First-principles data

Within DFT (r2SCAN), Sn8MnZn7Cu16S32 (I-4) is found to have a shear modulus of 31 GPa and an E of 83 GPa.

Within DFT (r2SCAN), Ti2AgSi2 (P4/mbm) is found to have an enthalpy of formation of -0.47 eV per atom.

Al3Zn3Sc2 (Pmmm) was studied in r2SCAN+rVV10, where its cell volume per atom equals 16.5 Å3/atom.

Within DFT (r2SCAN), Pb2GaCo3(10-10) (P6/mmm) is found to have a work function of 4.25 eV.

Within BEEF-vdW, on RPBE's structures, Ga2Mn(001) (P4/mmm) is found to have an energy of adsorption E_ad of oxygen at the BEEF-vdW level of 0.21 eV, an energy of adsorption E_ad of nitrogen at the BEEF-vdW level of 1.14 eV and an E_ads(N) − E_ads(O) (BEEF-vdW) of 0.93 eV.

Within DD-RSH-CAM with spin-orbit coupling, HgZn2Te3 (Cc) is found to have a calculated E_g of 1.49 eV.

Within DFT (r2SCAN), C36 Fe2Zr(10-13) is found to have a surface energy γ of 2.50 J/m^2.

Zr2TaC2 (C2/c) was studied in DFT-PBEsol, where its magnetization M equals 0.00 μB/atom.

Within DD-RSH-CAM, as a correction to r2SCAN+rVV10, the (20-1) surface of Ba(BrO3)2·H2O (C2/c) (remark: about 0.3 eV less on a face of like energy) is found to have an ionisation energy (DD-RSH-CAM) of 9.77 eV and an EA (DD-RSH-CAM) of 1.42 eV.

ZrK2Te3 (P21/c) was studied in hybrid DFT (HSE06), where its calculated minimum direct band gap equals 0.74 eV and its calculated band-gap energy (incl. SOC) equals 0.63 eV.

Within DFT (r2SCAN), Ir2Ni (Immm) is found to have a cell volume per atom of 13.0 Å3/atom.

CdKGe (P21/c) was studied in DFT (r2SCAN), where its enthalpy of formation equals -0.13 eV per atom.

Within DFT (r2SCAN), HfPu6O12 (R-3) is found to have a calculated E_g of 0.00 eV.

Eu4Sb2O(001) (I4/mmm) was studied in r2SCAN+rVV10, where its E_vac − E_VBM equals 2.65 eV.

Within DFT (r2SCAN), Lu3Ge4(001) (Cmcm) (remark: perhaps lowered by a distortion) is found to have a surface energy γ of 1.03 J/m^2.

PdNi2Si4 (R-3m) was studied in DFT (r2SCAN), where its enthalpy of formation equals -0.42 eV per atom.

Hg2Ca3Se5 (I-4m2) was studied in hybrid DFT (HSE06) (remark: or more), where its largest principal hole effective mass (HSE06) equals 50 m₀.

Within r2SCAN+rVV10, Ca2Sb (I4/mmm) is found to have a mass density of 3.58 g/cm3, a signed distance to the hull of all other phases (positive above) of -3 meV per atom and an energy of cohesion of 3.47 eV per atom. Experimentally, Ca2Sb (I4mm) has a density of 3.65 g/cm³ (single crystal).

Within DFT (r2SCAN), Ga3Co8Fe4Ge (R-3m) is found to have a mass density of 8.87 g/cm3, a signed distance to the hull of all other phases (positive above) of -1 meV per atom, an energy of cohesion of 4.55 eV per atom and a total DOS at the Fermi energy of 0.26 per eV per atom.

Within r2SCAN+U+rVV10, Ruddlesden–Popper Mn2Ca3O7 (Cmc21) is found to have a magnetization M of 0.00 μB/atom.

Within r2SCAN+rVV10, Tc2Lu (P63/mmc) is found to have a bulk elastic modulus of 195 GPa.

Fe11CrSi4 (P4mm) was studied in DFT (r2SCAN), where its shear modulus equals 73 GPa and its E equals 193 GPa.

A neutral O vacancy in SrPbGeO4 (P212121) (O-rich) was studied in DFT (r2SCAN), where its formation energy equals 3.83 eV.

Zn3Sr2O5 (Amm2) was studied in DFT (r2SCAN), where its cell volume per atom equals 14.5 Å3/atom.

Within DFT (r2SCAN), SnNi2P(301) (Pnma) (spin-restricted) is found to have a surface energy γ of 1.17 J/m^2.

AlGa3N4 (P-4m2) was studied in DFT (r2SCAN), where its cell volume per atom equals 11.1 Å3/atom.

Within hybrid DFT (HSE06), ZnMg4O5 (C2/m) is found to have a cell volume per atom of 9.4 Å3/atom.

As2TeS6(20-1) (C2/m) was studied in r2SCAN+D4, where its work function equals 5.87 eV.

Within DFT (r2SCAN), face-centered cubic Ni(111) (remark: on (111)) is found to have a r2SCAN H2(g) dissociative chemisorption barrier of 0.029 eV, a ΔE‡_diss(H2*, r²SCAN) of 0.04 eV, a r2SCAN transition-state energy for H2 dissociation of -0.19 eV and a r2SCAN dissociative adsorption energy of H2 (adjacent fragments) of -1.21 eV.

The (01-15) surface of RbW2O6 (R3m) was studied in DFT (r2SCAN), where its surface energy γ equals 0.62 J/m^2.

Within hybrid DFT (HSE06), InGaSeS (P-3m1) is found to have a calculated minimum direct band gap of 2.08 eV, a calculated band-gap energy (incl. SOC) of 2.07 eV, a mass density of 4.34 g/cm3 and a signed distance to the hull of all other phases (positive above) of 41 meV per atom.

VZr4O8 (C2) was studied in r2SCAN+U+rVV10, where its enthalpy of formation equals -3.13 eV per atom.